DFT results

Crystal  Symmetry  Case  Method  Remark  Result
Ba2Sr3CaO6  #5  -  rigid-ion Morse (force field)  -  Voigt–Reuss–Hill shear modulus 38.53 GPa; VRH-averaged elastic modulus E 98.00 GPa; highest Γ-point phonon frequency of the simulation cell 472.7 cm-1; Sr5CaO6–Ba5CaO6 mixing energy (C2/m endmembers as reference) 12.68 meV per atom; ν (Hill average) 0.272; isotropic aggregate VP 4.821 km s⁻¹
Rh2ZnIn5  P42/m  (001) surface, 3.6 Å film  PBEsol  -  specific surface energy 1.3 J/m^2
ordered In0.375Ga0.625P  #8  Si dopant on a Ga site (site 2 of 5), 1/15 substitution  AM05  doubtful: the moment doesn't fit the electron count, so bands are partly filled on this k-mesh  total spin moment per cell 0.509 Bohr magnetons; maximum local spin moment 0.076 Bohr magnetons
GeSi6C  #25  -  SG4  -  electronic DOS in a window of about ±0.4 eV centered on the Fermi energy 0.114 states/eV per atom
CdZn5Te6  #115  Ga dopant on a Zn site (site 3 of 3), 1/10 substitution  TM  -  calculated widest band gap in the vicinity of the Fermi level 0.919 eV; calculated electronic gap between occupied and empty levels 0.000 eV
HgGeSb2(110) surface  #122  6.7 Å thick  LDA  -  electronic DOS in a window of about ±0.2 eV centered on the Fermi energy 0.243 states/eV per atom
ScInS2  R-3m  Pb substituting for In, 1 in 7  HSE06  doubtful: the cells may differ in a second way, such as a distortion that only some of them made, so their differences needn't come from the stated change  calculated widest band gap in the vicinity of the Fermi level 0.732 eV
LaCo2SiP  #107  -  r2SCAN  -  net magnetic moment μ 0.3 μB per atom
InGaN2  Cm  C substituting for N (site 8 of 8), 1 in 16  r2SCAN+rVV10  -  ΔE_sub 3.4 eV
SrPtH4(001) surface  #71  7.0 Å thick  r2SCAN  -  ionization potential (IP) 6.3 eV
RhCu4Al5  P4/m  (110) surface, 18.6 Å film  HSE06  -  calculated VBM–CBM gap 0.0 eV
Al4Ti3C6  R-3m  -  PBEsol  -  compression modulus 206 GPa
Sc2LiAgHf2Se8  Imm2  -  r2SCAN  -  hole effective mass (harmonic mean over directions) 0.391 m_0; ScLiHfSe4–ScAgHfSe4 mixing energy (Imma endmembers as reference) 0.853 meV per atom
Mo2SSe2Te  -  sheet  r2SCAN  doubtful  ionization potential (IP) 5.6 eV
Au3Sn4  -  (100) film, about 8 Å thick, orientation given in the ordered crystal's axes, with indium in place of the outermost tin  r2SCAN  -  WF 4.2 eV
ordered Mg0.5Cd0.5S0.75Te0.25  #160  neutral S vacancy (next to 3 Cd and 1 Mg), relative to the pure elements, supercell of 32 atoms  r2SCAN+D3(BJ)  doubtful: it includes the strain energy of another functional's geometry  ΔEf 3.9 eV